First-principles data

Task: estimate the r2SCAN-D4//ωB97X-D3(BJ) result for the gas-phase ligand exchange SiBr4 + BH3 → SiHBr3 + BH2Br (remark: not checked against measurements).
Answer: enthalpy of reaction at 298 K -13.1 kJ mol⁻¹

Q: What does RPBE on rescaled r2SCAN geometries give for an unsupported (111) film with a thickness of 1.86 nm, made of Cu (Fm-3m, cubic) (thickness: 9 atomic layers, adsorbate: H (ordered, top side only), coverage: 9 atoms/nm²) (remark: not checked against measurements)?
A: The hydrogen adsorption energy ΔE_ads per adatom (referenced to ½ H2, negative if favorable, without zero-point correction) is -0.04 eV.

Task: estimate the r2SCAN+rVV10 result for the reaction Zn-O + HF → Zn-F + H-O of one molecule with one Zn-O bond in amorphous InGaZnO4 (at one 2.08 Å bond picked as typical, with the attacked Zn bonded to 5 O, and the leaving O to 3 Zn and 1 In at angles of 86°, 110° and 116° to the bond) (remark: this method missed its lab check on reaction energies; a learned potential made the glass; other bonds change too; the search is unsure in glasses with a metal; the molecule falls apart with no barrier).
Answer: reaction energy ΔE referenced to the isolated molecule and the bare glass, negative if favorable -0.52 eV

Task: estimate the HSE06 ΔSCF on r2SCAN geometries result for the Y_Zr–V_O center in ordered Hf0.5Zr0.5O2 (Pc, monoclinic) (polar orthorhombic phase, Hf and Zr in alternate (001) planes, charge +1, on the O site with 2 Zr at 2.04 to 2.16 Å and 1 Hf at 2.13 Å, atom: O with 2 Hf at 2.11 to 2.22 Å, 1 Zr at 2.19 Å and 1 Y at 2.27 Å, 2.3 Å from the defect) (remark: such values missed their lab check).
Answer: O 1s binding energy shift with respect to the corresponding site in the pristine bulk -0.15 eV and O 1s BE shift referenced to the mean over O sites in the pristine host 0.08 eV

Q: What does LAK on r2SCAN+rVV10 geometries give for P-doped 2H-WS2 (P63/mmc) with 1.56% of S sites substituted (5.7×10²⁰ cm⁻³) (layered bulk, neutral dopants in a periodic supercell, undoped r2SCAN+rVV10 lattice parameters, without SOC) (remark: not checked against measurements)?
A: The penetration of the Fermi level into the valence band of the impurity-free host with as many holes in a uniform negative background is 0.368 eV.

Task: estimate the transition-state theory with Eckart tunneling on ωB97M-V//ωB97X-D3(BJ) result for the gas-phase protolysis CoCp2 + N2H4 → Co(NH2NH)Cp + CpH (remark: this method missed its lab check on rates).
Answer: log10 of the bimolecular rate constant in cm³/(molecule·s) at 100 °C (high-pressure limit) -31.7, log10 of the bimolecular rate constant in cm³/(molecule·s) at 200 °C (high-pressure limit) -27.9, log10 of the bimolecular rate constant in cm³/(molecule·s) at 300 °C (high-pressure limit) -25.5 and log10 of the bimolecular rate constant in cm³/(molecule·s) at 400 °C (high-pressure limit) -23.7

Q: What does rev-vdW-DF2 give for 5-atom W cluster on a free-standing MoS2 monolayer with 1/16 of the top-layer S atoms removed (without surface reaction) (remark: the same calculation in r2SCAN+rVV10 missed its lab check; rests on an intact structure that is metastable against reacting with the surface; the flat form isn't level)?
A: The energy of the heaped or upright form less the flat-lying form is -2.46 eV.

Task: estimate the rev-vdW-DF2 result for Ir(CH2CHCH2) adsorbed on Ir(211).
Answer: net Bader charge of the adsorbate 0.01 e, adsorption-induced work function change at a coverage of one adsorbate per 1.09 nm² -0.65 eV and highest-frequency harmonic mode of the adsorbate 3085 1/cm